Computed values

| crystal | system | functional | remark | result |
|---|---|---|---|---|
| rutile germania | vanadium-for-Ge substitution, most favourable atomic arrangement for each defect charge | r2SCAN meta-GGA | the supercell may bias an open shell's anisotropy; not checked against measurements | change in formation energy per unit tensile biaxial strain in the (001) plane for charge state -1 with the Fermi level at the valence band maximum -55 meV/%; strain derivative of the defect formation energy under uniaxial tension along [100], charge state -1, Fermi level at the VBM -15 meV/% |
| O interstitial near the amorphous Al<sub>2</sub>O<sub>3</sub>/amorphous SiO<sub>2</sub> interface | 0.1 Å into amorphous SiO<sub>2</sub> from interface 2, bonded to 1 Al + 1 O at charge +1 and to 3 Al at charge -2, E<sub>F</sub> at the VBM of amorphous Al<sub>2</sub>O<sub>3</sub>, relative to O<sub>2</sub> molecules | HISS | one site in one model; not checked against measurements | E<sub>f</sub> (q = 0) 0.81 eV; E<sub>f</sub> (q = -1) 3.57 eV; E<sub>f</sub> (q = -2) 5.25 eV |
| perovskite CaTiO<sub>3</sub> with 1 substitutional Zn_Ti and 1 V_O in 8 formula units | stress-free P1 cell, most stable ordering found, pseudocubic frame with a ≤ b ≤ c | PBEsol on r2SCAN+rVV10 geometries | not checked against measurements | a-axis Born effective charge averaged over the Ca atoms 2.38 e; mean calcium dynamical effective charge along the b axis 2.54 e; average Born effective charge of Ca along the c axis 2.40 e; a-axis Born effective charge averaged over the Ti atoms 6.50 e; mean titanium dynamical effective charge along the b axis 6.16 e; average Born effective charge of Ti along the c axis 6.44 e |
| the reaction Si3H8* → SiH3SiH2* + SiH3* on Si-terminated CoSi2(111) precovered with 2.7 Me-amd per nm² | 1.49 nm² cell, Me-amd: N,N'-dimethylacetamidinate | harmonic transition-state theory on r2SCAN+rVV10//rev-vdW-DF2 | the same calculation in rev-vdW-DF2 missed its lab check on clean surfaces' barriers; the layer has a lower arrangement that the search missed; the barrier may be too high, as the path starts above the reactants' lowest state; the layer rearranges into a higher form than its reference, and a lower one may exist | decadic logarithm of the forward rate coefficient in s⁻¹ at 200 °C -0.1; decadic logarithm of the forward rate coefficient in s⁻¹ at 300 °C 1.9; decadic logarithm of the forward rate coefficient in s⁻¹ at 400 °C 3.4; log10 of the reactive uptake coefficient at 300 °C, excluding site blocking by the layer -10.7 |